Calculated properties

PBEsol on HSE06 geometries predicts that F on O's site next to interstitial H in HfO2 [Pca21] (charge -1, spin 1/2, on the O site with 3 Hf at a mean 2.10 Å, about C1 symmetry, nucleus: O with 3 Hf at 2.04 to 2.14 Å and 1 H at 2.31 Å, 2.14 Å from the atom with the most spin) (remark: this charge is never the stable one; the electron may be partly the host's own) has an isotropic ¹⁷O hyperfine coupling a of -14.0 MHz, an axial ¹⁷O hyperfine coupling b (A∥ = a + 2b) of -4.90 MHz, a quadrupole coupling eQVzz/h of ¹⁷O of 1.53 MHz and a net spin on the atom (in its Voronoi cell) of 0.067 electrons.